Simulation summary

[G0W0 and the Wannier-Mott model, for the lowest exciton, which may be dark or indirect] argyrodite-type Ag₇AsS₆, at the r2SCAN geometry (remark: with the binding by the Wannier–Mott model): computed Eg (optical) = 1.64 eV
[r²SCAN with HSE06 band edges] MgZn4O5 in P3m1, interstitial Zn, in the growth that favours it most (remark: further charges may be stable): midgap formation energy = 0.98 eV
[r²SCAN] Sc-Pt-In compound Sc₂Pt₂In in Immm, No. 71: Vzz at the Pt nucleus = 28.6 ×10²¹ V/m², η of the EFG at Pt = 0.11
[HSE06 + spin-orbit coupling] Cl2 Ge3 La3 in C2/m, No. 12: S_undoped(300 K) = -7 μV/K
[r²SCAN with HSE06 band edges] In1 O3 Si1 in P3̄1m, No. 162, S_O defect, at the defect's most favorable μ limit (remark: further charges may be stable): ΔEf(q = +1) with the Fermi energy at the VBM = 0.50 eV
[r²SCAN+rVV10 and r²SCAN] ZnIn2TeSe3 in P1: polaron-renormalized hole effective mass = 0.39 m_e
[r²SCAN] pyrite-type OsSe₂, recoil-free γ-ray resonance absorption by osmium-189: osmium nuclear quadrupole coupling e²Qq = -7.04 mm/s, Vzz at the Os nucleus = -9.88 ×10²¹ V/m², η of the EFG at Os = 0.00
[HSE06 + spin-orbit coupling] calcium bismuth fluoride CaBi₂F₁₂ in P1̄, No. 2, free holes (remark: The holes are so heavy that they may hop rather than move in bands, which the calculation assumes): Seebeck coefficient S at T = 900 K and doping concentration 1e+18 cm⁻³ = 942 μV/K, Seebeck coefficient S at T = 900 K and doping concentration 1e+19 cm⁻³ = 744 μV/K, Seebeck coefficient S at T = 900 K and doping concentration 1e+20 cm⁻³ = 546 μV/K, Seebeck coefficient S at T = 900 K and doping concentration 1e+21 cm⁻³ = 347 μV/K
[r²SCAN] La-Au-Al compound La₁₁Au₄Al₉ in Cmmm, No. 65: Vzz at the Au nucleus = 38.1 ×10²¹ V/m², η of the EFG at Au = 0.36, magnitude of the Au quadrupole coupling constant = 504 MHz, highest nuclear quadrupole resonance frequency of gold = 257 MHz
[r²SCAN] Ca2AuZnSn2 in P-6m2: Vzz at the Au nucleus = 31.7 ×10²¹ V/m², η of the EFG at Au = 0.00
[r²SCAN + spin-orbit coupling] MgTaNi14 in P4/mmm: anisotropy constant K = 0.47 MJ/m³, magnetic anisotropy energy (MAE) = 0.044 meV per magnetic atom, μ₀H_K = 2.5 T, κ (magnetic hardness) = 1.64, theoretical limit of the magnetic energy product (BH)_max = 44 kJ/m³
[r²SCAN] LaMgAu2Al2 in P-3m1: Vzz at the Au nucleus = 13.7 ×10²¹ V/m², η of the EFG at Au = 0.00, magnitude of the Au quadrupole coupling constant = 182 MHz, highest nuclear quadrupole resonance frequency of gold = 90.8 MHz